DFT results

[DFT (r2SCAN)] W4Mo2C3 (space group Cm), (010) surface, 4.5 Å film: work function = 4.32 eV
[hybrid DFT (HSE06)] Rh-In compound RhIn2 (space group Fm-3m), (110) slab, 11.1 Å thick film (remark: doubtful): work function = 4.22 eV
[hybrid DFT (HSE06)] Nb2C (niobium hemicarbide), (010) surface slab, ~8 Å thick, outermost Nb replaced by V (remark: doubtful): work function = 3.76 eV
[DFT (PBEsol)] Mg-In compound Mg7In2 (space group P-31m), (0001) slab, 7.8 Å thick film: work function = 3.87 eV
[hybrid DFT (HSE06)] Be2Re (space group P63/mmc), (10-10) surface, 3.8 Å film: work function = 4.70 eV
[DFT (PBEsol)] Zr-Ni-Zn compound ZrNi3Zn2 (space group P-3m1), (10-10) slab, 7.2 Å thick film: work function = 3.56 eV
[DFT (r2SCAN)] Mn-Au-Zn compound MnAu2Zn (space group Fm-3m), (110) slab, 8.9 Å thick film: work function = 4.58 eV
[DFT (r2SCAN)] Au-Al compound AuAl (space group I4/mcm), (100) slab, 13.1 Å thick film: work function = 4.16 eV
[rev-vdW-DF2] palladium gold silicide (Pd2AuSi4) (space group R-3m), (11-20) slab, 9.7 Å thick film: work function = 4.72 eV
[DFT (PBEsol)] Mg3Ag2Ga9 (space group C2/m), (010) surface, 9.6 Å film: work function = 4.38 eV
[DFT-LDA] Tl2HgSiSe4(001) surface (space group I-42m), 13.4 Å thick film: work function = 5.56 eV
[DFT (r2SCAN)] Sr-La-Ir-Ga compound SrLaIr2Ga2 (space group P-3m1), (11-20) slab, 6.4 Å thick film: work function = 3.35 eV
[hybrid DFT (HSE06)] cadmium tin zinc telluride (CdSnZn2Te4) (space group C2/m), (100) slab, 13.7 Å thick film (remark: doubtful): work function = 4.62 eV
[DFT (r2SCAN)] lanthanum nickel silicide (La2Ni3Si2), (001) surface slab, ~12 Å thick, indexed on the ordered crystal's axes: work function = 3.69 eV
[DFT (PBEsol)] La-Cu-In compound LaCuIn3 (space group I4mm), (100) slab, 6.8 Å thick film: work function = 3.90 eV
[r²SCAN+rVV10] ReSeTe(001) surface (space group F-43m), 15.3 Å thick film: work function = 4.73 eV
[BEEF-vdW] potassium scandium ruthenium oxide (KScRu2O6) (space group Imm2), (100) slab, 11.3 Å thick film: work function = 5.34 eV
[DFT (PBEsol)] Zr-Pt-Ag compound Zr4PtAg (space group P4/mmm), (110) slab, 9.4 Å thick film: work function = 3.86 eV
[DFT (PBEsol)] Fe2NiTe2, Co substituting for Fe in a sheet, 1 in 8: work function = 4.19 eV
[HISS+SOC] hafnium zirconium niobium sulfide (Hf2ZrNbS8) (space group Pm), 2D sheet, 1-layer: work function = 5.47 eV
[HSE12] Ti4BiN2S(11-20) surface (space group P-6m2), 8.0 Å thick film: work function = 3.81 eV
[DFT (PBEsol)] Ti-Al compound Ti4Al3, (0001) surface slab, ~11 Å thick: work function = 4.37 eV
[DFT (PBEsol)] La-Rh-Pd compound La2Rh2Pd (space group P4/mbm), (101) slab, 5.1 Å thick film: work function = 2.94 eV
[DFT (PBEsol)] Sc-Pt-Sn compound ScPtSn (space group P6_3mc), (11-20) slab, 9.0 Å thick film: work function = 4.44 eV